DFT results

Compound & Symmetry & System & Method & Remark & Density of electronic states g(E) within roughly 0.4 eV on either side of the Fermi level [states/eV per atom] \\
\hline
Ta2W2S7Te & P3m1 & vanadium incorporated on the W sublattice (next to 3 S and 3 Te), substituted fraction x = 1/8 & HSE06+D3(BJ) & doubtful: the cells may differ in a second way, such as a distortion that only some of them made, so their differences needn't come from the stated change & 0.340 \\